With PBEsol, we obtain for Sn substituting for Ga (site 5 of 6) in Ga6N4PAs [P3m1] (1 in 18) a substitution energy E_sub of 1.41 eV.
With r2SCAN, we obtain for a (10-10) slab of Ta2RuFe3 [P63/mmc] (8.2 Å film) a mean nearest-neighbour distance of 2.513 Å, a film thickness measured between the outermost atomic centers of 7.256 Å and a minimum nearest-neighbour distance of 2.279 Å.
Calculations on a (001) slab of Pd6CuGa5 [P2/m] (12.3 Å film) with PBEsol yield a WF of 4.78 eV.
With PBEsol, we obtain for a (010) slab of Sc5HfZn6 (about 14 Å thick ({110} on the underlying cubic axes)) a density of states N(E) averaged over approximately EF ± 0.2 eV of 1.098 states/eV per atom.
Calculations on the (100) surface of Ti2Pd2In [P4/mbm] (11.0 Å film) with HSE06 yield a WF of 3.76 eV.
With PBEsol+DMFT, we obtain for a (110) slab of TiMnRuAl [F-43m] (8.4 Å film) a largest long-lived d-shell local moment in the paramagnetic state of 3.267 Bohr magnetons and a maximum instantaneous local moment of a d shell of 3.463 Bohr magnetons.
With PBEsol, we obtain for an In-on-Mg substitution (InMg) in MgYAu2 [Fm-3m] (1 in 8) a density of states N(E) averaged over approximately EF ± 0.4 eV of 0.501 states/eV per atom.
Calculations on C substituting for N (site 3 of 3) in In4AlN5 [I-4m2] (1 in 25) with PBEsol yield a net μ_spin per cell of 0.999 Bohr magnetons and a largest local spin magnetic moment μ_spin of 0.296 Bohr magnetons.